Simulation summary

At the r2SCAN meta-GGA level, tetragonal B1 Be1 O5 Ta1 in No. 129 shows a total magnetic moment per atom of 0.00 μB per atom. At the r2SCAN meta-GGA level, Pb2GeO6 in P321 shows a total magnetic moment per atom of 0.00 μB per atom. At the r2SCAN meta-GGA level, orthorhombic Ca1 Mg1 O4 Pt1 in No. 62 shows a total magnetic moment per atom of 0.00 μB per atom. At the r2SCAN+rVV10 level, hexagonal Ga7 La8 Si9 in No. 187 shows a total magnetic moment per atom of 0.00 μB per atom. At the r2SCAN+rVV10 level, MgSnTe2 in P4/mmm shows a total magnetic moment per atom of 0.00 μB per atom. According to GGA-PBEsol, tetragonal N1 Nb1 V1 in No. 129 has a total magnetic moment per atom of 0.00 μB per atom. At the r2SCAN meta-GGA level, Zn4Sn3O10 in P-421m shows a total magnetic moment per atom of 0.00 μB per atom. According to r2SCAN meta-GGA, Tl3TeO6 in R3 has a total magnetic moment per atom of 0.00 μB per atom. According to r2SCAN meta-GGA, HfNb2C3 in P4/nmm has a total magnetic moment per atom of 0.00 μB per atom. At the HSEsol level, trigonal Al1 La1 N2 in No. 152 shows a total magnetic moment per atom of 0.00 μB per atom. According to r2SCAN meta-GGA, hexagonal Ba1 Ge6 La1 in No. 187 has a total magnetic moment per atom of 0.00 μB per atom. According to r2SCAN+D4, C12H13BNF in P1 has a total magnetic moment per atom of 0.00 μB per atom.